DFT results

crystal & case & functional & remark & result \\
\hline
H interstitial near the amorphous HfO$_2$/amorphous InGaZn$_4$O$_7$ interface & distance to interface 2 = 6.4 Å, in a-InGaZn$_4$O$_7$, CN(O) = 1 at q = +1, CN(Ga) = 1 at q = -1 & HSE06 & one site in one model; one charge is only metastable; this method missed its lab check; includes rebonding & ΔQ between the relaxed geometries of charge states +1 and 0 17.3 amu^½ Å \\
P42/nmc-phase HfO$_2$ whose cation sites are 6.25% La and whose O sites are 1.56% vacant, the vacancies compensating the dopant & Hf$_{30}$La$_2$O$_{63}$ SQS supercell, one configuration, matched to the polar phase's (111) plane at -1% biaxial strain, own lowest-energy orientation & LDA & the same calculation in r2SCAN+rVV10 missed its lab check; the tetragonal cell is distorted, and is tetragonal only on average & mean strain-clamped static permittivity, electronic plus ionic 33.5; out-of-plane static permittivity at fixed strain, fourfold axis about 55° from the film normal 39.2; smallest principal static relative permittivity, strain-clamped 23.9; median principal value of the static relative permittivity tensor, constant strain 29.9; largest principal static dielectric constant at fixed strain 46.8 \\
a-SiO$_2$ with a low mass density & one He atom & rev-vdW-DF2 on r2SCAN+rVV10 geometries & not checked against measurements; the glass is a bond-switching model; in some cells what the saddle joins is unconfirmed, or the top is approximate, as no saddle converged & 5-cell median of the bottleneck energy on the easiest permeation path through the glass, relative to the permeant in vacuum -0.02 eV; diffusion energy barrier ΔE$_{diff}$ (top of the easiest pathway through the glass, with the lowest-energy site as zero), median value for 5 cells 0.03 eV \\
gaseous FeI3 & name: iron triiodide & ωB97M-V//ωB97X-D3(BJ) & - & spin multiplicity of the ground state 6 \\